Computed values

Compound, Functional, Remark, Schottky barrier height for electrons [eV], Schottky barrier height for holes [eV]
cubic SmRh (110) deposited on monoclinic As2S3 (010), r²SCAN+rVV10 with HSE06 band edges, this method failed a lab check: a barrier's change between two metals on one substrate; 4f levels left out, 1.27, 1.43
TaN (10-10) [P-6m2] deposited on orthorhombic BaTiO3 (100), r²SCAN+rVV10 with HSE06 band edges, this method failed a lab check: a barrier's change between two metals on one substrate, 0.743, 2.77
P63/mmc PtSn(10-10) on R3m InSe(0001), r²SCAN+rVV10 with HSE06 band edges, this method failed a lab check: a barrier's change between two metals on one substrate, -0.0825, 1.21
"monoclinic Ni3Sn4 (100) deposited on tetragonal ThOS (001), coincidence cell 2", r²SCAN+rVV10 with HSE06 band edges, this method failed a lab check: a barrier's change between two metals on one substrate, -0.124, 1.97
Re contact to InAs (110), r²SCAN with HSE06 band edges, this method failed a lab check: a barrier's change between two contacts on one III–V crystal; this method failed a lab check: a barrier's change between two nitrides or other such compounds on Si or Ge, -0.606, 0.855
tetragonal RuO2 (110) deposited on TiO2 (110) [P42/mnm], r²SCAN+rVV10 with HSE06 band edges, this method failed a lab check: a barrier's change between two metals on one substrate, 1.67, 1.71
cubic Bi2Ir2O7 (111) deposited on hexagonal Li3P (0001), r²SCAN+rVV10 with HSE06 band edges, this method failed a lab check: a barrier's change between two metals on one substrate, 0.308, 0.977
cubic TiN (100) deposited on orthorhombic KAs (001), r²SCAN+rVV10 with HSE06 band edges, this method failed a lab check: a barrier's change between two metals on one substrate, 0.364, 0.982